Computed values

* 4H-carborundum, Cl at the C position, 4H polytype, charge 0, spin 1/2, on the hexagonal site of C, about Cs symmetry, nucleus: C with 4 Si at 1.83 to 1.90 Å, 1.83 Å from the atom with the most spin: r²SCAN on HSE06 geometries (remark: in a test radical the isotropic part was over 25% off the all-electron value) ¹³C Fermi contact term a 26.0 MHz, b(¹³C) (where A∥ = a + 2b) 2.69 MHz